{"formula": "Al2O3 on Al0.25Ga0.75N(0001)", "case": "N atom (bonded to 2 Al at 1.87 to 1.89 Å and 2 Ga at 1.95 to 1.99 Å; 3.3 Å from the defect's centre; 4.1 Å into the Al0.25Ga0.75N from the interface at the Ga face (0001) of Al0.25Ga0.75N) at an N vacancy (charge -1; 4.0 Å into the Al0.25Ga0.75N from the interface at the Ga face (0001) of Al0.25Ga0.75N) in a stack", "xc": "HSE", "remark": "one small model of the interface; the glass has partly ordered", "ground-state IAO charge of N [e]": -0.96}
{"formula": "SiO2/4H-SiC (polar faces)", "case": "added N atom (bonded to 2 H at 1.01 Å and 1 C at 1.47 Å; 0.7 Å into the amorphous SiO2 from the interface at the C face (000-1) of 4H-SiC) at a C dangling bond (backed by three Si) with added NH2 (charge 0; 0.6 Å into the amorphous SiO2 from the interface at the C face (000-1) of 4H-SiC) in a stack", "xc": "HSE", "remark": "one small model of the interface", "ground-state IAO charge of N [e]": -0.66}
{"formula": "Si4O5N2/Si(001)", "case": "N atom (bonded to 3 Si at 1.72 to 1.77 Å; 3.8 Å from the defect's centre; 1.7 Å into the amorphous Si4O5N2 from the interface) at a Si dangling bond (backed by three Si, a model of the Pb1 centre) with added O (charge +1; 0.5 Å into the Si from the interface) in a stack", "xc": "HSE", "remark": "one small model of the interface", "ground-state IAO charge of N [e]": -1.12}
{"formula": "SiO2/Si3N4 interface", "case": "N atom (bonded to 1 H at 1.03 Å, 1 P at 1.64 Å and 1 Si at 1.79 Å; bonded to the added P; 0.5 Å into the amorphous Si3N4 from the interface) at a Si dangling bond (backed by three N) with P in place of the Si (charge +1; spin moment 1 μB; 2.0 Å into the amorphous Si3N4 from the interface) in a stack", "xc": "HSE", "remark": "one small model of the interface", "ground-state IAO charge of N [e]": -0.94}
{"formula": "Si3N4/Al0.25Ga0.75N (polar faces)", "case": "N atom (bonded to 3 Si at 1.66 to 1.85 Å; 1.7 Å from the defect's centre; 3.6 Å into the amorphous Si3N4 from the interface at the N face (000-1) of Al0.25Ga0.75N) at a Si dangling bond (backed by three N) (charge +1; 4.9 Å into the amorphous Si3N4 from the interface at the N face (000-1) of Al0.25Ga0.75N) in a stack", "xc": "HSE", "remark": "one small model of the interface", "ground-state IAO charge of N [e]": -1.08}
{"formula": "Si3N4/GaN (polar faces)", "case": "N atom (bonded to 3 Ga at 1.86 to 1.91 Å; 2.9 Å from the defect's centre; 1.0 Å into the GaN from the interface at the N face (000-1) of GaN) at an N vacancy (charge -1; 3.3 Å into the GaN from the interface at the N face (000-1) of GaN) in a stack", "xc": "HSE", "remark": "one small model of the interface", "ground-state IAO charge of N [e]": -0.90}